DFT results

| Compound | Symmetry | System | Theory | Remark | Result |
|---|---|---|---|---|---|
| RuB2-type OsB2 | - | neutral Os vacancy defect, supercell size: 24 atoms, chemical potential limit: B-rich | revPBE | doubtful: it includes the strain energy of another functional's geometry | formation energy 2.39 eV |
| ScInO3(11-20) slab | R3c | 8.2 Å thin film | DFT-HSE06 | - | ionization potential 7.49 eV |
| Al2B3As2P3 | Cm | - | DFT-PBEsol | - | density 3.515 g/cm³; mean distance to the nearest neighbour 2.083 Å; lattice constant a 11.84 Å; lattice constant b 3.480 Å; lattice constant c 8.608 Å; β of the conventional cell 118.7 ° |
| YFe2Si2 | I4/mmm | (100) surface, 3.9 Å film | DFT-PBEsol | doubtful | mean distance to the nearest neighbour 2.358 Å; distance between the film's outermost nuclei 2.662 Å; shortest distance between two atoms 2.291 Å |
| Al6NiCoRu4 | Cmmm | - | SevenNet-0 (machine-learned potential) | - | formation energy -0.70 eV per atom |
| TaMoS4 | P-6m2 | neutral antisite Ta on the Mo sublattice, 24-site supercell | rev-vdW-DF2 | - | mean outward shift of the defect site's first shell of neighbours 0.024 Å; largest shift of a host atom 0.026 Å |
| TiPbBa2O6 | P4mm | neutral O vacancy defect (6-fold site), 40-site supercell | DFT-PBE | - | mean outward shift of the defect site's first shell of neighbours -0.123 Å; largest shift of a host atom 0.361 Å |
| Al2Ti4CN | P-3m1 | - | DFT-PBEsol | - | lattice constant a 3.006 Å; lattice constant c 13.55 Å |
| BeCl2 | P-3m1 | sheet, number of layers: 1 | HSE06@PBE | - | ionization potential 8.49 eV |
| WMo2ZrTe8 | Pm | - | optB88-vdW | doubtful: it includes the strain energy of another functional's geometry | energy of mixing from ZrMo3Te8 and ZrW3Te8 in the Pm structure -1.787 meV/atom |
| ZnSiO3(100) slab | C2/m | 17.8 Å thin film | MACE-MPA-0 (machine-learned potential) | - | surface energy 1.44 J/m² |
| VWS4 | P-6m2 | - | PBE+D3(BJ) | - | density of states within about 0.4 eV of the Fermi level 0.284 states/eV per atom; spin polarisation near the Fermi level -20.60 %; largest spin moment on one atom 0.696 μB |
| MoTaSe4 | P-6m2 | Bi substitutional on Se (next to 3 Mo), on 1 of 16 sublattice sites | rev-vdW-DF2 | doubtful | density of states within about 0.4 eV of the Fermi level 0.525 states/eV per atom |
| Li2TaNbO6 | R3 | neutral Li vacancy (site 2 of 2), 40-atom cell, from the pure elements | DFT-PBE | - | formation energy 4.97 eV |
| ordered GaTe0.5Se0.5 | Cm | sheet, number of layers: 1 | r2SCAN+D3(BJ) | doubtful | ionization potential 5.59 eV |
| 4H-Ge(10-10) slab | - | H-terminated 13.9 Å slab | DFT (LDA) | - | ionization potential 4.21 eV |